First-principles data

| formula | system | functional | remark | ΔE relative to the polar phase [meV per 5-atom cell] |
|---|---|---|---|---|
| α-In2Se3-type Ga2Se2Te monolayer ordered Se-Ga-Te-Ga-Se upward | lowest form kept from a search in a 2×2 cell, on the polar form's lattice, space group P1 | r²SCAN+rVV10 | not checked against measurements; rough, as the gap is nearly or fully closed; the gap closes away from the polar form, so it's sensitive to the k-mesh; the polar form is unstable; only roughly relaxed, and may have returned to the polar or another known form | -152.00 |